Within r2SCAN+U, Fe$_3$GeO$_6$ [Ima2, orthorhombic] is found to have a volumetric mass density of 5.15 g/cm³, a formation energy with respect to competing phases of 52 meV atom⁻¹ and a DOS(E$_F$) of 0.08 per eV per atom.
Within PBE+U linear response, mean field, CuFeF$_6$ [R$\bar{3}$, rhombohedral] (transition: Curie) is found to have a linear-response mean-field estimate of the Curie point of 744 K.
Within r2SCAN+U, Ca$_6$Ti$_6$GeF$_{40}$ [P$\bar{1}$, triclinic] is found to have a computed band-gap energy of 5.1 eV.
LiMo$_3$N$_2$S$_4$ [Cm, monoclinic] was studied in r2SCAN+rVV10, where its volumetric mass density equals 4.99 g/cm³, its formation energy with respect to competing phases equals 103 meV atom⁻¹, its atomisation energy per atom equals 4.98 eV per atom and its DOS(E$_F$) equals 0.20 per eV per atom.
YCo$_6$ [P4$_2$/mnm, tetragonal] was studied in r2SCAN, where its largest atom-resolved magnetic moment equals 1.88 μ_B, its magnetization equals 1.23 T, its absolute spin polarisation at the Fermi level equals 34 % and its energy change from FM to the most stable non-FM ordering equals 167 meV per magnetic atom.
Sc$_2$CI [P6$_3$/mmc, hexagonal] was studied in r2SCAN, where its net magnetization equals 0.0 Bohr magnetons per atom.
Within HSE06, NiFeAlO$_4$ [P4$_1$22, tetragonal] is found to have a HSE06 band gap of 2.95 eV.
Within r2SCAN, K2Pt3Se4 [Fmmm] is found to have a computed band-gap energy of 1.1 eV.
La$_2$HgBi$_4$ [P$\bar{4}$m2, tetragonal] was studied in r2SCAN, where its heat of formation equals -0.7 eV per atom.
Within r2SCAN+U, La$_2$CoPtO$_6$ [P2$_1$/c, monoclinic] is found to have a net magnetization of 0.0 Bohr magnetons per atom.
Within r2SCAN, NaMn$_2$PN$_4$ [I$\bar{4}$2m, tetragonal] is found to have a net magnetization of 0.0 Bohr magnetons per atom.
LiCoP$_2$O$_7$ [C2, monoclinic] (element: Li) was studied in the removal of an element (r2SCAN+U, with a rival that only a learned potential relaxed), in part estimated by learned potentials, where its decomposition energy after full lithium extraction (negative if stable) equals 141 meV atom⁻¹ and its energy above the convex hull with all lithium removed equals 141 meV atom⁻¹.